First-principles data

Calculations on a neutral Al interstitial in Y3IrNi2Al3 (space group P31m) (27-atom cell, from the pure elements) with PET-OMat-S (machine-learned potential) (remark: doubtful: a label or description may not fit the structure that was computed) yield a formation energy E$_f$ of 1.01 eV.
Calculations on Fe4Pd3Ni (space group C2/m) with SevenNet-0 (machine-learned potential) (remark: without LO-TO splitting) yield a highest optical phonon frequency at Γ of 232 cm⁻¹.
With LDA, we obtain for W substituting for Al in YAlO3 (space group Pnma) (1 in 8) (remark: doubtful: differences from other cells or methods may come from unequal k-meshes, smearings or other settings) a maximum site-projected spin moment of 1.767 μ_B.
Calculations on a (1 0 0) slab of IrRh$_2$Co$_4$ intermetallic (space group C2/m) (slab thickness = 4.2 Å) with LDA yield a workfunction of 4.74 eV.
Calculations on Ti$_2$TeSe$_6$ (space group C2/m) with SevenNet-0+D3(BJ) (machine-learned potential) yield a heat of formation of -0.78 eV/atom.
Calculations on Mn$_2$AlZn intermetallic (space group P4/mmm) with rSCAN (remark: doubtful) yield a volume of 14.1 Å^3/atom.
Calculations on ordered Ba$_{0.5}$Sr$_{0.5}$AuAs$_{0.5}$P$_{0.5}$ (space group C222$_1$) with r2SCAN yield an average distance from As to its 3 nearest neighbors of 2.579 Å.
With r2SCAN, we obtain for the (10-10) surface of Y2Pt4InAl (space group P-3m1) (11.5 Å film) a workfunction of 3.71 eV.